Simulation summary

formula & symmetry & functional & nearest neighbours (Ti–N) [Å] & nearest neighbours (Ta–N) [Å] & nearest neighbours (Ti–Al) [Å] \\
\hline
Ti3TaAl2N2 & P3m1 & r2SCAN meta-GGA & 2.07 & 2.17 & 2.81 \\